r2SCAN+D4 gives Bi2CdO4 [C2/m, #12] a D_calc of 8.34 g/cc and an E_compound − E_competing phases of 76 meV atom⁻¹.
r2SCAN gives Pb7Ge2Te10 [R-3m] a D_calc of 7.55 g/cc, a cohesive energy of 2.95 eV per atom and a density of states at the Fermi level of 0.622 per eV per atom.